crystal & space group & case & theory & remark & result \\
\hline
trigonal IrGe₄ & P3₁21 & relaxed using the r2SCAN functional & r2SCAN & - & ballistic conductance per area (across the (0001) plane) 0.263 ×10¹⁵ S/m²; ballistic conductance per area (across the (10-10) plane) 0.121 ×10¹⁵ S/m²; ballistic conductance per area (across the (11-20) plane) 0.119 ×10¹⁵ S/m²; ballistic conductance per area (across the (10-11) plane) 0.183 ×10¹⁵ S/m² \\
InGaZnO₄ in the amorphous state & - & O atom (bonded to 1 Ga and 2 Zn; to 1 Ga and 3 Zn without the defect; 3.63 Å from the defect) at interstitial H (charge -1; as a hydroxyl; nearest metals In at 2.5 Å, Ga at 2.6 Å, Ga at 2.7 Å, In at 2.8 Å and Ga at 2.9 Å) & LAK on r²SCAN geometries & such values missed their lab check; a learned potential made the glass; metals trap two of the electrons, and in HSE06 such forms are almost never as stable as charge +1 & quadrupole coupling C_Q of ¹⁷O 4.55 MHz \\